DFT results

| Crystal | Space group | System | Functional | Remark | Result | lab value |
|---|---|---|---|---|---|---|
| layered hexagonal (held flat) GaN with Sc on 41.7% of the cation sites | - | clamped to the wurtzite phase's (0001) plane at +3% biaxial strain, one quasi-random Ga28Sc20N48 cell | LDA | not checked against measurements | a-axis lattice constant 3.402 Å; lattice parameter c 4.538 Å | - |
| layered hexagonal (held flat) AlN with B on 4.17% of the cation sites | - | clamped to the wurtzite phase's (0001) plane at -3% biaxial strain, one quasi-random Al46B2N48 cell | PBEsol | not checked against measurements | a-axis lattice constant 2.998 Å; lattice parameter c 4.738 Å | - |
| anatase TiO2 with 1 Sc for Ti and 1 F for O in 8 formula units | - | lowest arrangement found, stress-free, space group Cmm2, the ideal anatase cell's axes a ≤ b | r2SCAN+rVV10 | not checked against measurements | a-axis lattice constant 3.793 Å; b-axis lattice constant 3.808 Å; c 9.690 Å; V_cell/Z 34.99 Å3 | - |
| polar orthorhombic (Pca21) ZrO2 with uncompensated vacancies on 3.12% of the O sites | - | (111) film at -2% biaxial strain, Zr32O62 cell | PBEsol | not checked against measurements | a-axis lattice constant 5.204 Å; b lattice parameter 5.015 Å; lattice parameter c 5.016 Å | - |
| cubic rocksalt (B1) Al0.67Sc0.33N with 8.33% indium substitution on the cation sublattice | - | stress-free, one quasi-random Al28Sc16In4N48 cell | LDA | not checked against measurements | a-axis lattice constant 4.231 Å | - |
| layered hexagonal Al0.75Sc0.25N (layers constrained to be planar) doped with 18.8% Mg on the cation sublattice and charge-compensated by 6.25% vacancies on the N sublattice | - | stress-free, one quasi-random Al27Sc12Mg9N45 cell | LDA | not checked against measurements | a-axis lattice constant 3.428 Å; lattice parameter c 4.246 Å | - |
| wurtzite-type AlN | - | (0001) film at 0% biaxial strain | r2SCAN+rVV10 | not checked against measurements | a-axis lattice constant 3.104 Å; lattice parameter c 4.972 Å | - |
| wurtzite GaN with Lu on 33.3% of the cation sites | - | (0001) film at -3% biaxial strain, one quasi-random Ga32Lu16N48 cell | r²SCAN | not checked against measurements | a-axis lattice constant 3.264 Å; lattice parameter c 5.438 Å | - |
| vanadium | Im-3m, no. 229 | - | PBEsol | - | cell parameter a 2.959 Å | a = 3.04 Å (bcc, 298 K) |
| B1-phase AlN with Ca occupying 25% and Zr occupying 25% of cation sites | - | stress-free, one quasi-random Al24Ca12Zr12N48 cell | r²SCAN | not checked against measurements | a-axis lattice constant 4.490 Å | - |
| (Sr, Ge)-codoped w-GaN with Sr on 12.5% and Ge on 12.5% of cation sites | - | stress-free, one quasi-random Ga36Sr6Ge6N48 cell | HSE06 | not checked against measurements | a-axis lattice constant 3.277 Å; lattice parameter c 5.296 Å | - |
| wurtzite ZnO with Mg on 50% of the cation sites | - | (0001) film at -1% biaxial strain, one quasi-random Zn24Mg24O48 cell | PBEsol | not checked against measurements | a-axis lattice constant 3.222 Å; lattice parameter c 5.211 Å | - |
| gallium-doped Al0.75Sc0.25N, hexagonal BN-like polymorph with planarity enforced, 8.33% cation-site doping | - | clamped to the wurtzite phase's (0001) plane at -1% biaxial strain, one quasi-random Al32Sc12Ga4N48 cell | PBEsol | not checked against measurements | a-axis lattice constant 3.197 Å; lattice parameter c 4.546 Å | - |
| polar orthorhombic (Pca21) Hf0.5Zr0.5O2 with La on 6.25% of the cation sites, compensating vacancies on 1.56% of the O sites and uncompensated vacancies on 1.56% of the O sites | - | stress-free, one quasi-random Hf15Zr15La2O62 cell | r2SCAN+rVV10 | not checked against measurements | a-axis lattice constant 5.276 Å; b lattice parameter 5.058 Å; lattice parameter c 5.101 Å | - |
| Sr4Ti3O10:Sn (Ruddlesden-Popper structure, 1 Sn in place of Ti per 2 f.u.) | - | stress-free, space group C2/m, the ideal Ruddlesden-Popper cell's axes a ≤ b | LDA | not checked against measurements | a-axis lattice constant 3.863 Å; b-axis lattice constant 3.863 Å; c 28.018 Å; V_cell/Z 209.09 Å3; mean octahedron–anion–octahedron bond angle 172.9 ° | - |
| wurtzite AlN with Be on 8.33% of the cation sites and Sn on 8.33% of the cation sites | - | stress-free, one quasi-random Al40Be4Sn4N48 cell | LDA | not checked against measurements | a-axis lattice constant 3.101 Å; lattice parameter c 4.960 Å | - |
| yttrium-doped Al0.83Sc0.17N, hexagonal BN-like polymorph with planarity enforced, 16.7% cation-site doping | - | stress-free, one quasi-random Al32Sc8Y8N48 cell | LDA | not checked against measurements | a-axis lattice constant 3.452 Å; lattice parameter c 4.360 Å | - |
| tungsten | Im-3m, no. 229 | - | r²SCAN | - | cell parameter a 3.167 Å | a = 3.16 Å (powder, Debye-Scherrer X-ray diffraction) |
| polar orthorhombic (Pca21) HfO2 with Co on 6.25% of the cation sites and compensating vacancies on 3.12% of the O sites | - | stress-free, one quasi-random Hf30Co2O62 cell | HSE06 | not checked against measurements | a-axis lattice constant 5.233 Å; b lattice parameter 5.030 Å; lattice parameter c 5.083 Å | - |
| Ce-doped polar orthorhombic Hf0.5Zr0.5O2 (Pca2₁) with Ce on 12.5% of cation sites | - | (111) film at +2% biaxial strain, one quasi-random Hf14Zr14Ce4O64 cell | r²SCAN | not checked against measurements | a-axis lattice constant 5.351 Å; b lattice parameter 5.150 Å; lattice parameter c 5.172 Å | - |
| AlN in the sodium chloride structure with Hf occupying 4.17% of the cation positions and C occupying 4.17% of the anion positions | - | stress-free, one quasi-random Al46Hf2C2N46 cell | LDA | not checked against measurements | a-axis lattice constant 4.050 Å | - |
| B1-phase GaN with Ca occupying 8.33% and Hf occupying 8.33% of cation sites | - | stress-free, one quasi-random Ga40Ca4Hf4N48 cell | PBEsol | not checked against measurements | a-axis lattice constant 4.321 Å | - |
| (Ca, Ta)-codoped w-AlN with Ca on 16.7% and Ta on 8.33% of cation sites | - | stress-free, one quasi-random Al36Ca8Ta4N48 cell | PBEsol | not checked against measurements | a-axis lattice constant 3.250 Å; lattice parameter c 5.111 Å | - |
| Hf2Ni2Sn | P4/mbm, no. 127 | - | RPBE | the lattice has imaginary phonons at 295 K in one or more functionals | cell parameter a 7.1416 Å; c 3.4308 Å | - |
| wurtzite GaN:Ge with 6.25% cation-site substitution and 2.08% of cation sites vacant for charge compensation | - | stress-free, one quasi-random Ga44Ge3N48 cell | PBEsol | not checked against measurements | a-axis lattice constant 3.181 Å; lattice parameter c 5.182 Å | - |
| perovskite-type SrTiO3 | - | (110) film clamped to the lattice of SrNbO3, space group Cc, pseudocubic axes a ≤ b | LDA | not checked against measurements; its symmetry isn't settled | a-axis lattice constant 3.880 Å; b-axis lattice constant 3.880 Å; c 3.976 Å; V_cell/Z 59.78 Å3; mean octahedron–anion–octahedron bond angle 168.9 °; largest absolute difference between a cell angle and 90° 2.9 ° | - |
| rock salt AlN with Nd on 8.33% of the cation sites | - | stress-free, one quasi-random Al44Nd4N48 cell | r²SCAN | not checked against measurements | a-axis lattice constant 4.201 Å | - |
| rock salt GaN with Zn on 12.5% of the cation sites and compensating vacancies on 4.17% of the N sites | - | stress-free, one quasi-random Ga42Zn6N46 cell | r2SCAN+rVV10 | not checked against measurements | a-axis lattice constant 4.243 Å | - |
| wurtzite-type ZnO | - | stress-free | r²SCAN | - | a-axis lattice constant 3.236 Å; lattice parameter c 5.213 Å | - |
| perovskite cell of 4 SrTiO3 units with 1 of its titanium atoms replaced by hafnium | - | stress-free, space group P1, pseudocubic axes a ≤ b ≤ c | LDA | not checked against measurements; its symmetry isn't settled | a-axis lattice constant 3.878 Å; b-axis lattice constant 3.881 Å; c 3.950 Å; V_cell/Z 59.45 Å3; mean octahedron–anion–octahedron bond angle 167.2 °; largest absolute difference between a cell angle and 90° 0.1 ° | - |
| NiAs-type ScTe | P63/mmc | - | PBEsol | without dispersion, so weakly bound layers or chains may lie too far apart | cell parameter a 4.039 Å; c 6.951 Å | a = 4.12, c = 6.748 Å (NiAs type) |
| TiO2 (rutile) | - | (101) film strained 50% of the way to the lattice of SnO2, space group P1, the ideal rutile cell's axes | LDA | not checked against measurements; its symmetry isn't settled | a-axis lattice constant 4.627 Å; b-axis lattice constant 4.638 Å; c 2.906 Å; V_cell/Z 31.16 Å3; largest absolute difference between a cell angle and 90° 2.1 ° | - |